Simulation summary

HSE06+D3 run on triclinic C6H10Cl4N4Pt (No. 2), at 3 GPa finished: computed bandgap = 3.86 eV
r2SCAN run on La4CuAg2In (R-3m) finished: computed bandgap = 0.00 eV
HSE12s run on α-Zn2V2O7, at the lattice parameters of Ni2V2O7 finished: computed bandgap = 4.33 eV
PBEsol run on monoclinic Bi1 Br1 Cl1 O4 Sb1 Sr2 (No. 6), at 8 GPa finished: computed bandgap = 3.10 eV
vdW-DF run on trigonal Ba1 I1 O6 Rh1 (No. 149) finished: computed bandgap = 0.51 eV
N12 run on trigonal Co1 Fe1 Ge1 Ru1 (No. 156), P3m1 configuration, 67% heteroatomic pairs finished: computed bandgap = 0.00 eV
non-SCC DFTB+LJ (tight binding) run on orthorhombic Mo1 S3 (No. 62), -1.2% (001) biaxial strain finished: computed bandgap = 3.82 eV
r2SCAN run on orthorhombic Cd2 Hg2 Se1 Te3 (No. 42) finished: computed bandgap = 0.20 eV
r2SCAN+D3(BJ) run on MoSe2 (P-6m2), at 1 GPa finished: computed bandgap = 0.97 eV [expt.: MoSe2 (2H, P63/mmc) at ambient pressure: band gap = 1.1 eV (indirect, bulk)]
HSE06 run on tetragonal Cl4 I2 K2 S1 (No. 139) finished: computed bandgap = 1.64 eV
HSE06 run on Pb4Sn3Te7 (R3m), -2.4% biaxial strain in the (0001) plane finished: computed bandgap = 0.22 eV
optB86b-vdW run on monoclinic ordered Ga0.4Sc0.6N (No. 12) finished: computed bandgap = 1.11 eV